{"formula": "In-Zn-O in the amorphous phase (In:Zn at. ratio 1:3)", "case": "O atom (bonded to 1 In and 3 Zn; 3.26 Å from the defect) at an O vacancy holding one H (charge +1; as H on metal; the missing O was bonded to 4 Zn; nearest metals Zn at 1.9 Å, Zn at 2.0 Å, Zn at 2.0 Å, Zn at 3.0 Å and Zn at 3.5 Å)", "xc": "r²SCAN", "remark": "not checked against measurements; a learned potential made the glass; without the cell's charged background, about 0.2 eV higher per unit of positive charge; with the core hole its sign may differ", "initial-state chemical shift of the O 1s binding energy from its mean in the defect-free film [eV]": 0.02, "initial-state chemical shift of the O 1s XPS binding energy from the same atom's defect-free value [eV]": 0.15}
{"formula": "α-cristobalite SiO2(101) surface with 4.9 single silanol groups per nm²", "case": "band of the O-H stretch of weakly hydrogen-bonded OH bonded to Si (the lower in wavenumber of 2 such; one mode per cell) at the reacting site before the step O-H* + Si(nPr)Cl3 → O-SiCl3* + C3H8, cell covering 1.6 square nanometres", "xc": "GGA-PBEsol", "remark": "not checked against measurements; rough, from few k-points", "IR band intensity per simulation cell (sum over both field directions parallel to the surface) [km/mol]": 540}
{"formula": "a-In–Ga–Zn–O with cation ratio In:Ga:Zn = 3:2:1", "case": "O atom (bonded to 2 In, 1 Ga and 1 Zn; 2.74 Å from the defect) at interstitial H (charge -1; as a hydroxyl; nearest metals Zn at 2.2 Å, Zn at 2.4 Å, Zn at 2.5 Å, In at 3.0 Å and In at 3.1 Å)", "xc": "r²SCAN", "remark": "such values missed their lab check; a learned potential made the glass; the structure isn't a minimum in HSE06; it may ionize in a larger cell; metals trap two of the electrons, and in HSE06 such forms are almost never as stable as charge +1", "¹⁷O QCC (C_Q) [MHz]": 3.87, "quadrupolar asymmetry": 0.34}
{"formula": "polar orthorhombic (Pca21) Hf0.5Zr0.5O2 with Na on 6.25% of the cation sites and compensating vacancies on 4.69% of the O sites", "case": "stress-free, one quasi-random Hf15Zr15Na2O61 cell, single domain, axis 1 the long one and 3 along the polarization as counted from fluorite", "xc": "GGA-PBEsol", "remark": "not checked against measurements", "piezoelectric coefficient e33 [C/m²]": -0.66, "piezoelectric coefficient e31 [C/m²]": 0.43, "piezoelectric coefficient e32 [C/m²]": -1.38, "piezoelectric coefficient e15 [C/m²]": 0.19, "piezoelectric coefficient e24 [C/m²]": 0.69}
{"formula": "BP (F-43m) with C on 6.25% of the B sites (2.7×10²¹ cm⁻³)", "case": "periodic array of neutral dopants, at the undoped r2SCAN lattice, no spin-orbit coupling", "xc": "LAK on r2SCAN geometries", "remark": "the same calculation in HSE06 missed its lab check", "electron optical mass [m_0]": 0.467, "intraband plasma frequency [eV]": 2.81}
{"formula": "Al(CH3)2Cl(ads) → Al(CH3)2(ads) + Cl(ads) on Al-terminated Al3Ta(110), N(CH3)2-precovered at 3.6 nm⁻²", "case": "1.4 nm² of surface per periodic cell", "xc": "harmonic transition-state theory on optB88-vdW//rev-vdW-DF2", "remark": "the same calculation in rev-vdW-DF2 missed its lab check on clean surfaces' barriers; the layer rearranges into a higher form than its reference, and a lower one may exist; may be too fast, as any rise to the separated fragments isn't counted", "lg(k_fwd/s⁻¹) at 200 °C": 8.2, "lg(k_fwd/s⁻¹) at 300 °C": 9.2, "lg(k_fwd/s⁻¹) at 400 °C": 9.9, "log10 of the reactive uptake coefficient at 300 °C, excluding site blocking by the layer": -4.7}
{"formula": "gas-phase O + Ga(C2H5)3 abstraction product complex before dissociation into Ga(C2H4)(C2H5)2 and OH", "case": "triplet state", "xc": "r2SCAN-D4//ωB97X-D3(BJ)", "remark": "not checked against measurements", "H(298 K) − ΣH(free reactants, 298 K) [kJ/mol]": -266.8}
{"formula": "short-circuited RuAl(110)/Hf0.5Zr0.5O2(001)/RuAl(110) capacitor with a ferroelectric Pca2_1 film", "case": "d = 8 cation planes, ordered, CsCl-type RuAl strained to the film, ideal abrupt interfaces, one domain, P counted from cubic fluorite, top-interface coverage of 1/2 added F per outermost cation, polarized toward the top interface", "xc": "TASK on r2SCAN+rVV10 geometries", "remark": "not checked against measurements", "out-of-plane E-field in the film (negative if depolarizing) [MV/cm]": 2.9}